Simulation summary

PtS2, sheet, on the lattice of PtSe2 by PBE → ionization potential 6.24 eV
HfSSe, sheet by PBE → ionization potential 5.80 eV